gaseous BCl3(AsH3)⁻, doublet, in loosely held pieces, anion of: (arsine)trichloroboron by ωB97X-D3(BJ) → vibrational zero-point energy 0.831 eV, harmonic frequency of the softest vibrational mode 27 cm^-1, highest vibrational frequency in the harmonic approximation 2505 cm^-1
gaseous Ru(CO)(PF3)⁺, doublet, cation of: carbonyl(trifluorophosphine)ruthenium by ωB97X-D3(BJ) → vibrational zero-point energy 0.538 eV, harmonic frequency of the softest vibrational mode 31 cm^-1, highest vibrational frequency in the harmonic approximation 2216 cm^-1